Computed values

With r2SCAN+U, we obtain for CrV2O5 in Cc a volume of 10 Å^3/atom.